Calculated properties

## CCl4 phase III
r2SCAN+rVV10 results
shortest C–Cl bond length: 1.77 Å

## monoclinic Sr2ZrMoO6 (P2_1/c)
r2SCAN+U results
⟨μ_spin(Mo)⟩ including induced moments: 2 μ_B

## orthorhombic SrCaRhCu (Amm2)
r²SCAN results
shear modulus: 20.6 GPa
E-modulus: 52.7 GPa
Poisson's ratio: 0.28
ρ: 4.93 g/cm3
B: 39.7 GPa
universal elastic anisotropy index: 0.42

## monoclinic ZnIn2TeS3 (P2/m)
r2SCAN+rVV10 results
stiffness matrix element C11: 88.6 GPa
stiffness matrix element C12: 34.0 GPa
stiffness matrix element C13: 13.9 GPa
stiffness matrix element C22: 96.5 GPa
stiffness matrix element C23: 19.0 GPa
stiffness matrix element C33: 44.4 GPa

## trigonal Rb2BaO2 (P-3m1)
r2SCAN+rVV10 results
in-plane (ab) electron effective mass: 0.46 m_0
effective electron mass in the c direction: 0.47 m_0

## monoclinic Sc2Ru3Ga2 (C2/m)
r²SCAN results
main component V_zz of the EFG tensor at Sc: 2.69 ×10²¹ V/m²
EFG asymmetry parameter η at the Sc site: 0.71
magnitude of C_Q(Sc): 14.3 MHz
highest NQR transition frequency for Sc: 2.90 MHz
main component V_zz of the EFG tensor at Ga: -3.85 ×10²¹ V/m²
EFG asymmetry parameter η at the Ga site: 0.10

## orthorhombic CaSn2S4 (Ama2)
r2SCAN+rVV10 results
average volume of calcium atoms by Bader partitioning: 14.0 Å3
average volume of tin atoms by Bader partitioning: 20.0 Å3
average volume of sulfur atoms by Bader partitioning: 29.1 Å3

## Zr6CuTe2 (P-62m)
r²SCAN results
remark: metallic, and in good metals electrons carry most of the heat
electronic contribution to the thermal conductivity at 300 K (Wiedemann–Franz law): 13 W m-1 K-1
Pugh's ratio B/G: 1.94
longitudinal sound velocity: 5.18 km s⁻¹
shear wave velocity: 2.87 km s⁻¹
mean sound velocity v_m: 3.19 km s⁻¹
θ_D: 342 K
minimum lattice thermal conductivity κ_min: 0.79 W m-1 K-1